Calculated properties

Compound  Space group  System  Theory  Remark  Result  lab value
monoclinic VSnS4  P2/c, No. 13  neutral missing S atom (Va(S)) (next to 2 Sn and 1 V), 24-atom cell  r2SCAN meta-GGA  -  DOS near EF (about ±0.4 eV) 0.234 states/eV per atom; spin polarization near the Fermi level 93.18 %; net spin magnetisation per cell 6 Bohr magnetons; largest on-site spin moment 1.629 Bohr magnetons  -
V3S4  P63/m  Cl substituting for S (4-fold site), 12.5% Cl  r2SCAN+rVV10  -  DOS near EF (about ±0.4 eV) 0.386 states/eV per atom  -
tetragonal SrMg6Sn2  P4/mmm, No. 123  substitutional Sb on the Sn site (SbSn), 1 in 8  vdW-DF2  doubtful  DOS near EF (about ±0.4 eV) 0.380 states/eV per atom  -
tetragonal MnAu2Al  P4/mmm, No. 123  neutral Mn-on-Al antisite (MnAl), 32-atom cell  r2SCAN meta-GGA  not the ground state  DOS near EF (about ±0.4 eV) 0.384 states/eV per atom; spin polarization near the Fermi level -24.87 %; net spin magnetisation per cell 38.18 Bohr magnetons; largest on-site spin moment 4.277 Bohr magnetons  -
orthorhombic NiMn6Pd  Pmm2, No. 25  -  DFT (PBEsol)  doubtful  DOS near EF (about ±0.4 eV) 1.375 states/eV per atom; spin polarization near the Fermi level -3.04 %; largest on-site spin moment 1.171 Bohr magnetons  -
TaW3S4Se4  Cm  Sb substituting for Se (site 1 of 4), 12.5% Sb  rVV10  -  DOS near EF (about ±0.4 eV) 0.293 states/eV per atom  -
orthorhombic TaCoSi  Pnma, No. 62  neutral missing Ta atom (VTa), 24-atom cell  optB88-vdW  -  DOS near EF (about ±0.4 eV) 0.641 states/eV per atom  -
tetragonal HfNi2Si2  I4/mmm, No. 139  -  rev-vdW-DF2  -  DOS near EF (about ±0.4 eV) 0.546 states/eV per atom  -
monoclinic Ca3Ag2Al9  C2/m, No. 12  substitutional Hg on the Al site (HgAl) (8-fold site), 1 in 18  r2SCAN meta-GGA  -  DOS near EF (about ±0.4 eV) 0.246 states/eV per atom  -
monoclinic Hf8C4N3  C2/m, No. 12  neutral missing Hf atom (VHf) (next to 2 C and 3 N), 30-atom cell  v2-sregTM  -  DOS near EF (about ±0.4 eV) 0.222 states/eV per atom  -
Y3RhZn2  P4/mmm  Co substituting for Rh, 1 in 4  DFT (PBEsol)  -  DOS near EF (about ±0.4 eV) 0.736 states/eV per atom; spin polarization near the Fermi level -1.02 %; net spin magnetisation per cell 0.112 Bohr magnetons; largest on-site spin moment 0.202 Bohr magnetons  -
rhombohedral Ta2V3W  R-3m, No. 166  -  r2SCAN+D3(BJ)-ATM  doubtful: the average over energy may be far from the value at the Fermi level itself, and can even change the other way  DOS near EF (about ±0.4 eV) 0.680 states/eV per atom  -
monoclinic Ca2CuS3  C2/m, No. 12  -  r2SCAN meta-GGA  -  DOS near EF (about ±0.4 eV) 0.120 states/eV per atom  -
orthorhombic NbRh  Pmma, No. 51  substitutional Cd on the Rh site (CdRh) (site 2 of 2), 8.33% Cd  r2SCAN+SOC  -  DOS near EF (about ±0.4 eV) 0.833 states/eV per atom  -
triclinic Cr3Se4  P-1, No. 2  -  vdW-DF  -  DOS near EF (about ±0.4 eV) 0.353 states/eV per atom; largest on-site spin moment 3.522 Bohr magnetons  Cr3Se4 (C2/m): ordered moment 3 μB (for Cr, 4.2 K, Cr II site)
L12 Pt3Al  -  substitutional Ga on the Pt site (GaPt), 1 in 24  optPBE-vdW  -  DOS near EF (about ±0.4 eV) 0.488 states/eV per atom  -
tetragonal VRu2Si  P4/mmm, No. 123  substitutional Ta on the vanadium site (Ta(V)), 1 in 8  HISS  -  DOS near EF (about ±0.4 eV) 0.048 states/eV per atom; spin polarization near the Fermi level 73.60 %; largest on-site spin moment 1.627 Bohr magnetons  -
tetragonal Mg4CuO5  I4/mmm, No. 139  substitutional Ag on the Cu site (AgCu), 1 in 5  r2SCAN+D3(BJ)  -  DOS near EF (about ±0.4 eV) 0.097 states/eV per atom; spin polarization near the Fermi level -49.56 %; net spin magnetisation per cell 4.908 Bohr magnetons; largest on-site spin moment 0.713 Bohr magnetons  -
trigonal IrCoCu2Al6  P3m1, No. 156  substitutional Au on the Ir site (AuIr), 1 in 4  r2SCAN+rVV10  -  DOS near EF (about ±0.4 eV) 0.231 states/eV per atom  -
rhombohedral Rh3Cu5  R-3m, No. 166  -  HSE06 hybrid DFT  -  DOS near EF (about ±0.4 eV) 0.593 states/eV per atom  -
cubic Fe2AlGe  Pm-3m, No. 221  substitutional As on the Ge site (AsGe) (site 1 of 2), 1 in 8  r2SCAN+rVV10  -  DOS near EF (about ±0.4 eV) 0.789 states/eV per atom  -
tetragonal W2B  I4/mcm, No. 140  -  M11-L  -  DOS near EF (about ±0.4 eV) 0.427 states/eV per atom  -
HfTiSi4  Pmma  -  DFT (PBEsol)  -  DOS near EF (about ±0.4 eV) 0.268 states/eV per atom  -
orthorhombic Ta5Nb3Co  Imm2, No. 44  -  HSE06 hybrid DFT  -  DOS near EF (about ±0.4 eV) 0.745 states/eV per atom; mixing enthalpy with respect to I4/mmm Ta8Co and I4/mmm Nb8Co 2.992 meV per atom  -